Calculated properties

The recoil ejection of Cl from the surface of bare p(2×2) buckled-dimer (100) surface of germanium modified by adding 6.3 HCl per square nanometer (4.796 eV primary knock-on atom Cl in the topmost position, 1 Cl–Ge bond to the slab, directed along the normal toward vacuum, 1.28 nm² cell, 0 K, one simulation) was studied in r2SCAN molecular dynamics, where its rise of the Cl (at 10.31 fs) equals 0.51 Å, its rise of the Cl (at 22.77 fs) equals 1.04 Å, its rise of the Cl (at 38.17 fs) equals 1.56 Å, its rise of the Cl (at 55.77 fs) equals 2.04 Å, its rise of the Cl (at 77.77 fs) equals 2.52 Å and its rise of the Cl (at 106.37 fs) equals 3.03 Å.